## phi-AgIn2
hybrid DFT (HSE06) results
computed band gap: 0.00 eV
expt.: band gap = 0 eV (C16, a metal, no gap)

## tetragonal FeRuPt4Ni4 in P4mm, +1.5% biaxial strain in the (110) plane
DFT-PBEsol results
lattice constant a: 2.675 Å
lattice constant c: 18.08 Å
density: 15.05 g/cm³
mean distance to the nearest neighbour: 2.571 Å
shortest distance from Ru to its first shell of neighbours: 2.675 Å
longest distance from Ru to its first shell of neighbours: 2.721 Å

## tetragonal LiBSe2 in I-42d, -1.5% uniaxial strain along [001]
MACE-MPA-0 (machine-learned potential) results
volume: 18.1 Å³ per atom

## Fe4PtNi in Cmmm, +1.6% biaxial strain in the (001) plane
DFT-PBEsol results
longest distance from Ni to its first shell of neighbours: 2.629 Å
strain normal to the (001) plane: -2.558 %

## Ag2HfSSe2 in C2/m
MACE-MPA-0 (machine-learned potential) results
energy of formation: -0.70 eV per atom

## monoclinic La2YCu3O6 in C2/m
MACE-MPA-0 (machine-learned potential) results
volume: 17.5 Å³ per atom

## orthorhombic InGa3AsPSb2 in I212121
MACE-MPA-0 (machine-learned potential) results
energy of formation: -0.22 eV per atom

## monoclinic Ag2ZnGeSSe3 in Cm
hybrid DFT (HSE06) results
computed smallest direct gap: 1.008 eV